Calculated properties

According to hybrid DFT (HSE06), the (010) surface of double perovskite TaAlCa2O6 (thickness t = 8.1 Å) has an electron affinity (EA) of 2.13 eV.
According to DFT-PBEsol, YLu5Al2N2 in I4/mmm has a density of electronic states g(E) within roughly 0.4 eV on either side of the Fermi level of 0.369 states/eV per atom and an E_mix (ref. Y3AlN and Lu3AlN, both Pm-3m) of 2.206 meV atom⁻¹.
At the DFT (r2SCAN) level, a substitutional Sb impurity at the P site (site 3 of 3) in Cu3AgCa2P4 in P-4m2, No. 115 (x_Sb = 25%) shows a density of electronic states g(E) within roughly 0.4 eV on either side of the Fermi level of 0.327 states/eV per atom.
At the r²SCAN+D3(BJ) level, the (110) surface of AgMg2Ca3 in P4/mmm, No. 123 (thickness t = 5.2 Å) shows a density of electronic states g(E) within roughly 0.2 eV on either side of the Fermi level of 0.719 states/eV per atom.
According to DFT-PBEsol, a (110) slab of AgAuSc (thickness t ≈ 7 Å) has a work function of 4.18 eV.
At the r²SCAN+D3(BJ)-ATM level, a neutral Hf vacancy in HfSbSe4 in C2/m, No. 12 (relative to the pure elements, supercell of 36 atoms) (remark: doubtful: it includes the strain energy of another functional's geometry) shows a ΔEf of 7.59 eV.
At the PBEsol+SOC level, the (100) surface of Pd2Co5 in C2/m, No. 12 (thickness t = 8.4 Å) shows a magnetization M of 1.37 μB per atom.
According to rVV10, a substitutional Te impurity at the Se site (next to 1 Ti and 2 W) in MoTiW2Se8 in Pmm2, No. 25 (1/16 substitution) (remark: doubtful: the average over energy may be far from the value at the Fermi level itself, and can even change the other way) has a density of electronic states g(E) within roughly 0.4 eV on either side of the Fermi level of 0.366 states/eV per atom.
According to DFT-PBEsol, Zr4Ca3SrN8 in C2/m, No. 12 has a Hill shear modulus of 123.1 GPa, an isotropic Young's modulus in the Voigt–Reuss–Hill (VRH) scheme of 298.8 GPa, an isotropic Poisson ratio (VRH) of 0.213, a longitudinal acoustic velocity (polycrystalline average) of 7.921 km s⁻¹, a polycrystalline transverse sound velocity of 4.781 km s⁻¹ and an elastic Debye temperature θD of 666.0 K.
At the HISS level, a neutral Se antisite on the Sb site (site 3 of 4) in a sheet of Bi2Sb4SeTe8 (30-atom host supercell) (remark: doubtful) shows an electron affinity (EA) of 5.29 eV.
At the mBEEF level, the (0001) surface of MgGa2 in P63/mmc (6.8 Å film) shows a calculated bandgap energy of 0.00 eV.
At the DFT-PBEsol level, a substitutional Lu impurity at the Gd site in fergusonite TaGdO4 in C2/c, No. 15 (1/4 substitution) shows a length of lattice vector a of 6.966 Å, a lattice parameter b of 10.96 Å, a unit cell dimension c of 5.051 Å, an average bond length at the dopant site (8 nearest neighbors) of 2.330 Å and a volumetric strain based on volume per atom of -1.452 %.
At the rVV10 level, Be2H3BO5 in P1, No. 1 (remark: doubtful) shows an orientationally averaged effective hole mass (harmonic average) of 3.403 m₀.
At the BEEF-vdW level, the (110) surface of RuSc4Mg3 in P4/mmm, No. 123 (thickness t = 6.8 Å) (remark: doubtful: it includes the strain energy of another functional's geometry) shows a surface energy σ of 1.25 J m⁻².
According to N12, Al3Ga2SbP4 in Cm, No. 8 has an E_mix (ref. Ga2Al3Sb5 and Ga2Al3P5, both Cm) of 26.31 meV atom⁻¹.
At the DFT-PBEsol level, CaMgSe2 in Amm2 shows an orientationally averaged effective hole mass (harmonic average) of 0.384 m₀.
According to DFT (r2SCAN), Bi4Ca4RbKCs2 in I4mm, No. 107 has an orientationally averaged effective hole mass (harmonic average) of 3.293 m₀, a Hill shear modulus of 8.32 GPa, an isotropic Young's modulus in the Voigt–Reuss–Hill (VRH) scheme of 21.50 GPa, an E_mix (ref. CsRbCa2Bi2 and CsKCa2Bi2, both P4mm) of 0.099 meV atom⁻¹, an isotropic Poisson ratio (VRH) of 0.291 and a longitudinal acoustic velocity (polycrystalline average) of 2.546 km s⁻¹.
According to DFT-PBEsol, a neutral Pd vacancy (next to 1 Au, 8 Pd and 3 Sb) in Pd6AuSb2 in C2/m (36-atom cell, from the pure elements) has a ΔEf of 0.92 eV.
According to DFT-PBEsol, In4Rh2Ir in R-3m, No. 166 has a lowest zone-center optical phonon frequency (negative if imaginary) of 77.61 cm^-1.
At the PET-OMAD-S (machine-learned potential) level, a substitutional Li impurity at the Au site in AuYSi in P31m, No. 157 (1/9 substitution) shows a substitution energy E_sub of 0.33 eV.
According to PBEsol+SOC, ZnCoTe2O6 in P21/c has a magnetization M of 0.30 μB per atom.
At the DFT (r2SCAN) level, a substitutional Be impurity at the Pt site in Pt2B in P63/mmc, No. 194 (1/16 substitution) shows a length of lattice vector a of 2.953 Å, a unit cell dimension c of 10.14 Å, an average bond length at the dopant site (3 nearest neighbors) of 2.434 Å and a volumetric strain based on volume per atom of -0.496 %.
At the DFT (r2SCAN) level, the (10-10) surface of AuRhO2 in P63/mmc (10.6 Å film) shows a surface energy σ of 1.22 J m⁻².
At the DFT (LDA) level, the (100) surface of CeSrI4 in C2/c, No. 15 (thickness t = 8.3 Å) (remark: doubtful: it includes the strain energy of another functional's geometry) shows a surface energy σ of 0.39 J m⁻².
According to LAK, a 2D slab of Sb4SSeTe4 in Cm, No. 8 (2 monolayers) has a calculated direct band gap of 0.402 eV.
At the DFT (r2SCAN) level, Sc8C2N2SeS3 in C2/m, No. 12 shows a cell volume per atom of 15.1 Å³/atom.
According to DFT (r2SCAN), a neutral Sb antisite on the In site (next to 4 Au, 3 In and 3 Sn) in Sn3In4Au4Sb in P1, No. 1 (36-atom host supercell) has a mean outward displacement of first-shell atoms from the defect site of 0.041 Å and a maximum atomic displacement in the host lattice of 0.072 Å.
At the HISS+SOC level, a substitutional Rb impurity at the Cs site in PtCs2SSe in Imm2, No. 44 (x_Rb = 12.5%) shows a calculated widest band gap in the vicinity of the Fermi level of 2.685 eV and a calculated highest occupied to lowest unoccupied eigenvalue gap of 2.685 eV.
At the hybrid DFT (HSE06) level, the (110) surface of TiMn2S4 in C2/m, No. 12 (thickness t = 9.4 Å) shows a magnetization M of 1.33 μB per atom.
According to DFT-PBEsol, a substitutional Bi impurity at the Ta site (site 4 of 4) in a sheet of WTa4Se10 (1/8 substitution) has a density of electronic states g(E) within roughly 0.4 eV on either side of the Fermi level of 0.471 states/eV per atom.
According to DFT (r2SCAN), ScYLa2O6 in P21/c, No. 14 has a cell volume per atom of 14.3 Å³/atom.
According to DFT (r2SCAN), the (101) surface of Al4Ta2Zr in I4/mmm, No. 139 (thickness t = 12.6 Å) has a work function of 4.56 eV.